tetragonal NaGaGeO4 (I-4)
functional: DFT (r2SCAN)
unit-cell edge length a: 5.099 angstrom
unit cell dimension c: 7.661 angstrom

Cu7Zn2, (10-10)-cut slab, slab thickness of about 12 Å
functional: DFT-PBEsol
unit-cell edge length a: 2.555 angstrom
lattice parameter b: 6.930 angstrom
mean nearest-neighbour distance: 2.444 angstrom
distance between the outermost atomic planes: 10.33 angstrom

stannite Cu2CdGeTe4, Sn substituting for Cd, on 1 of 5 sublattice sites
functional: hybrid DFT (HSE06)
unit-cell edge length a: 6.256 angstrom
unit cell dimension c: 11.97 angstrom
mean dopant–neighbour distance over the 4 closest atoms: 3.048 angstrom
change in average atomic volume: 1.326 %

tetragonal YTiNbIr2 (I-4m2), Au substituting for Ir, on 1 of 10 sublattice sites
functional: DFT (r2SCAN)
unit-cell edge length a: 4.359 angstrom
unit cell dimension c: 10.54 angstrom
mean dopant–neighbour distance over the 5 closest atoms: 2.653 angstrom
change in average atomic volume: 0.926 %